DFT results

Formula; Symmetry; Case; Functional; IP [eV]
SrCaCoF7; Pnma; (100) surface, ending in F over CaF4, from the bulk band edges; r2SCAN+U; 8.66
Cs2Fe(SO4)2·6H2O; P21/c; (010) surface, ending in O over OH, from the bulk band edges; HSE06; 5.35
BaAl2O4; P212121, orthorhombic; (001) surface plane, top layer Al2O3, then Al2O3, from the bulk band edges; HSE06; 7.72
Bi2MoO6; Pca21, orthorhombic; (100) surface plane, top layer O (out of 3 O), then 2 O (out of 3 O) and O, from the bulk band edges; r2SCAN; 7.26